Simulation summary

DFT (r2SCAN) run on a-InGaZnO4 (low density, 5.24 g/cc), O atom (bonded to 1 In and 2 Ga; 2.76 Å from the defect) at an O vacancy holding one H (charge +1; as H on metal; the missing O was bonded to 2 Ga and 1 Zn; nearest metals Ga at 1.9 Å, Zn at 2.7 Å, Ga at 3.1 Å, Zn at 3.2 Å and Ga at 3.3 Å) (remark: such values missed their lab check; a learned potential made the glass) finished: C_Q(¹⁷O) = 4.43 MHz, electric field gradient asymmetry parameter = 0.44